| Crystal | Space group | Case | observed | Method | Remark | Result |
|---|---|---|---|---|---|---|
| aluminum nitride (AlN) | - | -3% isotropic strain within the (11-20) plane | unstrained AlN (2H, P63mc): band gap 6.2 eV (300 K) | PBEsol0 | - | computed band gap 6.25 eV |
| HfZr3O8 | Amm2 | +0.5% biaxial strain in the (010) plane | - | r²SCAN | - | E_strain 0.384 meV atom⁻¹; average in-plane stress (tensile positive) 1.418 GPa |
| Sc2CdTe4 | #82 | - | - | r²SCAN | - | harmonic average of the effective mass of holes over crystal directions 2.246 mₑ |
| AlGa3TlAs5 | #160 | - | - | SCAN | doubtful: it includes the strain energy of another functional's geometry | formation energy from the elements -0.29 eV per atom |
| GeSi4C5 | #8 | - | - | GGA-PBE | - | computed lowest direct bandgap 2.017 eV |
| Chevrel-phase Mo6LiSe8 | #148 | -3% isotropic strain within the (0001) plane | - | PET-MAD-S 1.6 (machine-learned potential) | - | volume per atom 20.1 Å3/atom |
| AlLuLa2O6 | #148 | - | - | GGA-PBE | - | formation energy from the elements -3.40 eV per atom |
| WMoSSe3 | P3m1 | +1.6% uniaxial strain along [11-20] | - | GFN1-xTB (tight binding) | - | computed band gap 0.66 eV |
| CrVW2N4 | #25 | [100] axis strained uniaxially by -1% | - | GGA-PBE | - | longest N–neighbour distance in the first coordination sphere 2.158 angstrom; average lateral strain 0.236 % |
| aluminum antimonide (AlSb) | - | +0.8% isotropic strain within the (001) plane | unstrained AlSb (F-43m): smallest direct gap 2.22 eV (300 K) | PBE0@PBE | - | computed lowest direct bandgap 2.751 eV |
| WTaSe4 | #164 | -0.5% isotropic strain within the (0001) plane | - | r²SCAN+D3(BJ) | - | density of states N(E) averaged over approximately EF ± 0.4 eV 0.337 states/eV per atom; E_strain 0.818 meV atom⁻¹; average in-plane stress (tensile positive) -1.175 GPa |
| Pd2BaAs2 | #123 | - | - | r²SCAN | - | wavenumber of the lowest-lying optical phonon at the Brillouin zone centre (negative if imaginary) 74.89 cm^-1 |
| Zn2STe | #160 | - | - | HSE | - | computed lowest direct bandgap 1.245 eV |
| MoWO6 | #51 | shear strain of +1.2% between the [100] and [001] directions | - | GGA-PBE | - | average nearest-neighbour interatomic distance 1.822 angstrom; minimum distance from W to its nearest neighbors 1.760 angstrom; longest W–neighbour distance in the first coordination sphere 1.913 angstrom |
| Ba2TiSnO6 | Fm-3m | on the lattice of Ba2ZrSnO6 | - | SevenNet-l3i5 (machine-learned potential) | - | wavenumber of the lowest-lying optical phonon at the Brillouin zone centre (negative if imaginary) 97.76 cm^-1 |
| Ge2S3Se | - | freestanding sheet | - | PBE+SOC | - | computed band gap 0.21 eV |